Computed values

Task: estimate the r²SCAN+rVV10 result for a gain peak (mostly the O-H stretch of weakly hydrogen-bonded OH bonded to Si) in the infrared difference spectrum (after less before, reacting groups only, field normal to the surface, 20 cm-1 line width) of the step O-H* + HfCl4 → O-HfCl3* + HCl on α-quartz SiO₂(0001) covered with geminal silanols at a density of 9.7 nm⁻² (supercell cross-section 1.4 nm²) (remark: such values missed their lab check in r2SCAN+rVV10; the product may have lower forms).
Answer: wave number (harmonic) 3738 1/cm